Simulation summary

gaseous Mo(EtCp)H2, name: (ethylcyclopentadienyl)dihydridomolybdenum by binary-encounter-Bethe (BEB) theory on G0W0 levels//ωB97X-D3(BJ) (remark: not checked against measurements) → ⟨σ$_{ion}$ v⟩ for Maxwellian electrons at kT_e = 2 eV 1.2e-15 m³/s, ⟨σ$_{ion}$ v⟩ for Maxwellian electrons at kT_e = 3 eV 7.8e-15 m³/s, ⟨σ$_{ion}$ v⟩ for Maxwellian electrons at kT_e = 5 eV 4.2e-14 m³/s, ⟨σ$_{ion}$ v⟩ for Maxwellian electrons at kT_e = 10 eV 1.9e-13 m³/s
gaseous WF4Cl, name: chlorotetrafluorotungsten by binary-encounter-Bethe (BEB) theory on G0W0 levels//ωB97X-D3(BJ) (remark: not checked against measurements) → ⟨σ$_{ion}$ v⟩ for Maxwellian electrons at kT_e = 2 eV 1.1e-16 m³/s, ⟨σ$_{ion}$ v⟩ for Maxwellian electrons at kT_e = 3 eV 1.1e-15 m³/s, ⟨σ$_{ion}$ v⟩ for Maxwellian electrons at kT_e = 5 eV 9.1e-15 m³/s, ⟨σ$_{ion}$ v⟩ for Maxwellian electrons at kT_e = 10 eV 6e-14 m³/s
gaseous ZrHCl, name: chlorohydridozirconium by binary-encounter-Bethe (BEB) theory on G0W0 levels//ωB97X-D3(BJ) (remark: not checked against measurements) → ⟨σ$_{ion}$ v⟩ for Maxwellian electrons at kT_e = 2 eV 9.5e-16 m³/s, ⟨σ$_{ion}$ v⟩ for Maxwellian electrons at kT_e = 3 eV 5.2e-15 m³/s, ⟨σ$_{ion}$ v⟩ for Maxwellian electrons at kT_e = 5 eV 2.4e-14 m³/s, ⟨σ$_{ion}$ v⟩ for Maxwellian electrons at kT_e = 10 eV 9.5e-14 m³/s
gaseous PtOCl2, name: dichlorooxoplatinum by binary-encounter-Bethe (BEB) theory on Hartree-Fock orbitals with an ωB97M-V threshold (remark: not checked against measurements; its ionization threshold is unsure; a ground state's spin is unsure) → ⟨σ$_{ion}$ v⟩ for Maxwellian electrons at kT_e = 2 eV 1.7e-16 m³/s, ⟨σ$_{ion}$ v⟩ for Maxwellian electrons at kT_e = 3 eV 1.7e-15 m³/s